DFT (r2SCAN) gives the 13 O atoms (those within 4 Å of the defect) at interstitial H (charge -1; as H on metal; nearest metals Zn at 1.6 Å, Zn at 1.7 Å, Ga at 2.5 Å, Ga at 2.8 Å and In at 3.5 Å) in a-InGaZnO4 (remark: not checked against measurements; a learned potential made the glass; usually not the lowest form at this charge; includes a lasting rearrangement of the glass; without the cell's charged background, about 0.2 eV higher per unit of positive charge) a mean initial-state O 1s core-level shift (CLS) in binding energy vs. the same atoms without the defect of -0.17 eV.